amorphous In53Al30Ga11Si6 oxide was studied in r2SCAN+rVV10 (remark: a learned potential made the glass; this method failed its lab check; its conductivities tend to be low), where its Allen-Feldman thermal conductivity (600 K) equals 0.906 W/(m K). Within r2SCAN+rVV10, melt-quenched amorphous Hf-Al-Ta-O (cation ratio Hf:Al:Ta = 50:37:13) (remark: a learned potential made the glass) is found to have an electronic dielectric constant of 3.94 and a static dielectric constant of 17.1. melt-quenched amorphous (Hf0.51Ti0.49)O2 was studied in r2SCAN+rVV10 (remark: a learned potential made the glass), where its harmonic heat capacity (500 K) equals 0.451 J/(g K) and its harmonic heat capacity (600 K) equals 0.468 J/(g K). melt-quenched amorphous SiC1.632 (mass density 2.567 g cm⁻³) was studied in r2SCAN+rVV10 (remark: a learned potential made the glass), where its Young's modulus equals 235.894 GPa, its mean bond length equals 1.825 Å, its formation energy equals 0.393 eV/atom and its pressure equals -4.815 GPa. Within r2SCAN+rVV10, amorphous Si61Ti30Nb9 oxide (remark: a learned potential made the glass) is found to have a density of 2.72 g/cm³. melt-quenched amorphous Si-Ca-O (cation ratio Si:Ca = 56:44) was studied in r2SCAN+rVV10 (remark: a learned potential made the glass; this method failed its lab check; its conductivities tend to be low), where its Allen-Feldman thermal conductivity (600 K) equals 0.896 W/(m K). Ti on Si's site in amorphous Si2N2O (mean over sites) was studied in HSE06 (remark: this method missed its lab check in oxides; a learned potential made the glass; only 1 of 6 sites gave a value), where its vertical level above valence band (charge +1 to 0) equals 1.51 eV and its vertical level below conduction band (charge +1 to 0) equals 3.27 eV. Within r2SCAN+rVV10, melt-quenched amorphous Zn-Ga-Sn-O (cation ratio Zn:Ga:Sn = 40:30:30) (remark: a learned potential made the glass; this method failed its lab check; its conductivities tend to be low) is found to have a Allen-Feldman thermal conductivity (100 K) of 0.449 W/(m K), a Allen-Feldman thermal conductivity (150 K) of 0.593 W/(m K), a Allen-Feldman thermal conductivity (200 K) of 0.691 W/(m K), a Allen-Feldman thermal conductivity (250 K) of 0.759 W/(m K), a Allen-Feldman thermal conductivity (400 K) of 0.863 W/(m K) and a Allen-Feldman thermal conductivity (500 K) of 0.895 W/(m K). Within r2SCAN+rVV10, melt-quenched amorphous SiC0.641N0.923 (mass density 3.017 g cm⁻³) (remark: a learned potential made the glass) is found to have a Young's modulus of 288.745 GPa, a mean coordination of 3.530, a mean bond length of 1.755 Å, a formation energy of -0.463 eV/atom and a pressure of 1.021 GPa. melt-quenched amorphous IZO (Zn:In = 63:37) was studied in r2SCAN with HSE06's shift (remark: a learned potential made the glass), where its refractive index at 633 nm equals 2.157. melt-quenched amorphous SiBC3.556 (mass density 2.051 g cm⁻³) was studied in r2SCAN+rVV10 (remark: a learned potential made the glass), where its Cahill-Pohl minimum thermal conductivity at 300 K equals 1.5 W/(m K), its Cahill-Pohl minimum thermal conductivity at high temperature equals 2.3 W/(m K), its longitudinal speed of sound equals 9.75 km/s and its transverse speed of sound equals 5.79 km/s. Interstitial C in amorphous La2O3 (mean over sites) was studied in r2SCAN (remark: the same calculation in HSE06 failed its lab check; a learned potential made the glass), where its transition level above valence band (+4/+3) equals 2.89 eV, its transition level above valence band (+3/+2) equals 1.43 eV, its transition level above valence band (+2/+1) equals 2.90 eV, its transition level above valence band (+1/0) equals 2.72 eV, its transition level above valence band (0/-1) equals 2.53 eV and its transition level above valence band (-1/-2) equals 2.68 eV.